Task: estimate the DFT (r2SCAN) result for orthorhombic LaAg4Si2 (space group No. 65).
Answer: CIELAB a* − b* -1.9

Q: What does DFT (r2SCAN) give for tetragonal Mg4Zr3 (space group No. 139)?
A: The CIELAB a* − b* is -0.4.

Task: estimate the DFT (r2SCAN) result for orthorhombic La3In7 (space group No. 65).
Answer: CIELAB a* − b* -5.0

Task: estimate the DFT (r2SCAN) result for orthorhombic TiPt4Zn3 (space group No. 51).
Answer: CIELAB a* − b* 0.2

Q: What does r2SCAN+rVV10 give for Hf3Si2 (space group P4/mbm)?
A: The CIELAB a* − b* is -3.7.

Q: What does DFT (r2SCAN) give for monoclinic Re2SbO6 (space group No. 15)?
A: The CIELAB a* − b* is 10.

Task: estimate the DFT (r2SCAN) result for Sc4Co3Ru (space group P4/mmm).
Answer: CIELAB a* − b* -3.0

Q: What does DFT (r2SCAN) give for orthorhombic ordered Hf0.25Ti0.75C (space group No. 65)?
A: The CIELAB a* − b* is -0.8.

Q: What does DFT (r2SCAN) give for ScFe2 (space group Fd-3m)?
A: The CIELAB a* − b* is -3.1.

Q: What does r2SCAN+rVV10 give for Fe4Ir (space group R-3m)?
A: The CIELAB a* − b* is -8.0.

Task: estimate the DFT (r2SCAN) result for orthorhombic Hf2CuGe4 (space group No. 63).
Answer: CIELAB a* − b* -5.7

Task: estimate the DFT (r2SCAN) result for monoclinic Hf2Zr2N3 (space group No. 12).
Answer: CIELAB a* − b* -7.6

Q: What does r2SCAN+rVV10 give for tetragonal CaMgBi (space group No. 129)?
A: The CIELAB a* − b* is 12.7.

Q: What does r2SCAN+rVV10 give for Hg3Bi4Sb2 (space group P-1)?
A: The CIELAB a* − b* is -0.6.

Q: What does DFT (PBEsol) give for tetragonal La8Ge5Te (space group No. 82) (wavelength: 633, thickness: 10)?
A: The CIELAB a* − b* is -2.0.

Q: What does r2SCAN+rVV10 give for hexagonal Ti5Sn3 (space group No. 193)?
A: The CIELAB a* − b* is -10.6.

Task: estimate the r2SCAN+rVV10 result for Y4AgZn3 (space group R-3m).
Answer: CIELAB a* − b* -1.1

Q: What does DFT (r2SCAN) give for NaZn2Al4 (space group Cmmm)?
A: The CIELAB a* − b* is 2.6.

Task: estimate the DFT (r2SCAN) result for orthorhombic Ti2S (space group No. 58).
Answer: CIELAB a* − b* -1.1